Calculated properties

[r2SCAN+rVV10] Ge₂Cl₃F [P1̄]: formation energy per atom = -1.22 eV atom⁻¹